{"formula": "La-Pt compound La₅Pt", "sg": "Cm", "xc": "r2SCAN", "ΔHf [eV per atom]": -0.39}
{"formula": "tetragonal AgI", "sg": "P4/nmm", "xc": "r²SCAN+rVV10 shifted to the HSE06 gap", "static refractive index n(0)": 2.28, "high-frequency dielectric constant": 5.20, "refractive index at a wavelength of 589 nm": 2.42, "birefringence in the long-wavelength limit": 0.084, "birefringence (λ = 589 nm)": 0.082, "direct-transition absorption onset at α = 1 × 10⁴ cm⁻¹ [eV]": 2.42, "measured": "AgI (iodyrite, P63mc): size of the birefringence = 0.01 (single crystal, at 589 nm); AgI (phase not stated): refractive index = 2.21 (at 589 nm); AgI (zinc blende, F-43m): electronic permittivity = 4.72"}